First-principles data

Neutral interstitial H in Sr3Ir4Sn4 (space group I-42m, No. 121) (supercell of 33 atoms) was studied in r2SCAN, where its largest shift of a host atom equals 0.234 Å. Within HSE06, the (100) face of BeCN2 (space group I-4m2, No. 119) (slab thickness = 8.9 Å) is found to have an ionization energy of 6.8 eV. Within r2SCAN, the (100) face of YPd2Zn4 (space group P42/mnm, No. 136) (slab thickness = 3.7 Å) is found to have a work function of 3.8 eV. Within LDA, an atomically thin sheet of TlCdFBr2 (space group P21/m, No. 11) (2-layer slab) is found to have a cleavage energy of 0.2 J/m2. BiSbGe2O7 (space group C2) was studied in r2SCAN, where its mean electron mass equals 0.47 m_e. Al at the In position (site 4 of 4) in CdIn4P4S (space group R3m, No. 160) (site fraction 1/16) was studied in r2SCAN, where its lattice constant a equals 4.155 Å, its lattice constant c equals 51.00 Å, its mean distance from the doped site to its 4 nearest neighbours equals 2.410 Å and its change in volume per atom equals -1.186 %. Within r²SCAN+rVV10, Sc3Hf3MnTeSe (space group P-6, No. 174) (remark: doubtful) is found to have a volume of 20 Å³/atom. The (001) surface of Y6Rh5Ga (space group Immm) (7.2 Å film) was studied in HSE06, where its calculated band gap equals 0.0 eV. Within GFN1-xTB (tight binding), the neutral Ge vacancy (site 4 of 11) in ordered Sn0.0625Ge0.6875Si0.25 (space group P1, No. 1) (supercell of 32 atoms) is found to have a density of states within about 0.4 eV of the Fermi level of 0.243 states/eV per atom. A neutral Mg-on-Zn antisite defect (site 3 of 3) in MgZn5O6 (space group C2/m, No. 12) (36 atoms per supercell, pure elements as reference) was studied in r2SCAN, where its defect formation energy equals -2.9 eV. The (10-10) face of Ti3Mo3Ge2Si (space group P-62m, No. 189) (slab thickness = 18.1 Å) was studied in HSE06 (remark: doubtful: it includes the strain energy of another functional's geometry), where its surface energy equals 2.2 J/m2. Within PBEsol, the (010) surface of SrCaMgP2 (space group Cmc21) (8.2 Å film) is found to have a surface energy of 0.9 J/m2.